Computed values

We ran GGA-PBEsol on tetragonal CeYLi4In2 [P4/mmm, No. 123] (keeping the CeYAg4In2 lattice) and found that its spin polarization near the Fermi level is 80.10 %. We ran r²SCAN on cubic InCr4NiSe8 [F-43m, No. 216] and found that its spin polarization near the Fermi level is -67.90 % and its maximum spin magnetic moment on a single atom is 3.072 μ_B. When hexagonal VTe2 [P6_3mc, No. 186] ((0001) in-plane biaxial strain of +0.75%) is calculated with rev-vdW-DF2, the spin polarization near the Fermi level is 4.76 %, the maximum spin magnetic moment on a single atom is 0.846 μ_B, the E(ε) − E(0) is 0.558 meV/atom and the average of the two in-plane principal stresses (tension taken as positive) is 0.573 GPa. When cubic Mo3Fe [Pm-3n, No. 223] is calculated with GGA-PBEsol (remark: doubtful), the spin polarization near the Fermi level is 16.99 %.